{"formula": "FeCsCl4", "sg": "Pnma", "xc": "r2SCAN+U+rVV10", "formation energy [eV atom⁻¹]": -1.5}
{"formula": "MoW7S16", "sg": "P-6m2", "xc": "HSE06+D3", "formation energy [eV atom⁻¹]": -0.9}
{"formula": "Li2C2", "sg": "Immm", "xc": "HSE06", "formation energy [eV atom⁻¹]": 0.0, "experiment": "formation enthalpy = -59.4 kJ/mol (298 K)"}
{"formula": "fluorite-type Al2Cu", "sg": "Fm-3m", "xc": "r²SCAN", "formation energy [eV atom⁻¹]": -0.2, "experiment": "Al2Cu (θ, I4/mcm): formation enthalpy = -40.2 kJ/mol"}
{"formula": "Y3Te2S", "sg": "C2/m", "xc": "r2SCAN+rVV10", "formation energy [eV atom⁻¹]": -1.8}
{"formula": "SrZn2O3", "sg": "Pmn21", "xc": "r²SCAN", "formation energy [eV atom⁻¹]": -2.0}
{"formula": "Zn2CdMg2S5", "sg": "Cmc21", "xc": "HSE06", "formation energy [eV atom⁻¹]": -1.2}
{"formula": "Au5Sr7", "sg": "C2/m", "xc": "r²SCAN", "formation energy [eV atom⁻¹]": -0.7}
{"formula": "Ta3LaSr2O11", "sg": "Immm", "xc": "r²SCAN", "formation energy [eV atom⁻¹]": -3.4}
{"formula": "Ag2GaAlS4", "sg": "I-4", "xc": "r2SCAN+rVV10", "formation energy [eV atom⁻¹]": -0.8}
{"formula": "TiFeLiO4", "sg": "Imma", "xc": "r2SCAN+U", "formation energy [eV atom⁻¹]": -2.5}
{"formula": "Sc3GeS2", "sg": "Immm", "xc": "r2SCAN+rVV10", "formation energy [eV atom⁻¹]": -1.8}